With optB86b-vdW, we obtain for orthorhombic NbTaP2 in Pmm2 (remark: doubtful: it includes the strain energy of another functional's geometry) an enthalpy of formation of -0.99 eV/atom.